Simulation summary

## cadmium telluride CdTe, B_i diffusion, q = +3
HSE06 results
barrier to long-range migration in three dimensions: 1.25 eV

## zircon-type TmPO4(100), O-terminated, with TmPO2 beneath
r2SCAN results
E_surf: 0.82 J m⁻²